First-principles data

Ru(0001) on AlN(10−10) (wurtzite structure); r2SCAN+rVV10 with HSE06 band edges; E_c − E_F at the interface: 3.25 eV
ZrGe on AlGaN2(000-1); r2SCAN with HSE06 band edges (remark: this method failed its lab check); E_c − E_F at the interface: 1.48 eV; E_F − E_v at the interface: 2.70 eV